First-principles data

Li5Mn3F12 (space group P-1) | DFT (r2SCAN) | theoretical least direct gap: 0.28 eV